DFT results

| Crystal | Symmetry | Functional | Result |
|---|---|---|---|
| ScRu2 | P63/mmc | DFT-r2SCAN | calculated density 8.48 g/cm3; atomization energy per atom 5.94 eV atom⁻¹; density of states at the Fermi level 1.01 per eV per atom |
| NaCrO3 | Pnma | r²SCAN+U | calculated density 4.13 g/cm3; ΔE vs. competing phases 263 meV atom⁻¹ |
| Na6MgSe4 | P63mc | r²SCAN+rVV10 | calculated density 2.92 g/cm3; ΔE vs. competing phases -5 meV atom⁻¹; atomization energy per atom 3.07 eV atom⁻¹ |
| Ce2NTe | R-3m | DFT-r2SCAN | calculated density 7.38 g/cm3; ΔE vs. competing phases 152 meV atom⁻¹; atomization energy per atom 5.31 eV atom⁻¹; density of states at the Fermi level 0.63 per eV per atom |